Q: What does r2SCAN+rVV10 give for Tb4As3Se (space group I4/mmm, #139)?
A: The density is 8.03 g/cm³, the energy relative to competing phases is 1 meV/atom and the N(E_F) is 0.20 per eV per atom.